Within HSE06 hybrid DFT, Zn4HgO5 in I4/m is found to have a formation energy from the elements of -1.08 eV/atom.

Sn2Si3 in Imm2 was studied in DFT (PBEsol), where its formation energy from the elements equals 0.14 eV/atom.

Fr2AgBiBr3Cl3 in Fmm2 was studied in optB88-vdW, where its formation energy from the elements equals -1.48 eV/atom.

strontium digallide in P6/mmm was studied in r²SCAN+SOC, where its formation energy from the elements equals -0.61 eV/atom.

Within HSE06 hybrid DFT, MoNiCu2 in P4mm is found to have a formation energy from the elements of 0.16 eV/atom.

TiTaMo2 in Pmmm was studied in SevenNet-l3i5 (machine-learned potential), where its formation energy from the elements equals -0.14 eV/atom.

ZrIrCuZn in I-4m2 was studied in BEEF-vdW, where its formation energy from the elements equals -0.40 eV/atom.

Within DFT (PBEsol), Y2CuAl3 in P3m1 is found to have a formation energy from the elements of -0.45 eV/atom.

Within DFT-LDA, Ba2O5I in C2 (remark: doubtful: it includes the strain energy of another functional's geometry) is found to have a formation energy from the elements of -2.06 eV/atom.

Ge3Si in P3m1 was studied in DFT (PBEsol), where its formation energy from the elements equals 0.02 eV/atom.

Within BEEF-vdW, ZnSiAsSb in Cc (remark: doubtful: it includes the strain energy of another functional's geometry) is found to have a formation energy from the elements of -0.05 eV/atom.

Mg3AlB8 in P6/mmm was studied in MS-B86bl, where its formation energy from the elements equals -0.15 eV/atom.